- O(2×2)/Ru(0001) surface with hcp-site O at 1/4 ML coverage, surface Ru atom (bonded to 9 Ru, and to C of the adsorbate; 1.1 Å below the adsorbate-free surface's top heavy atom) beside reacted CF (split into CO (with O from the slab, on Ru) and F (on Ru)), adsorption density 0.99 nm⁻²: RPBE ΔSCF on r2SCAN+rVV10 geometries (remark: its lab check passed, but had no case like this; other products may be lower) core-level Ru 3d5/2 binding energy (from the Fermi level, calibrated to one measured line) 279.85 eV, core-level Ru 3d5/2 binding-energy shift (relative to the substrate's own line) -0.15 eV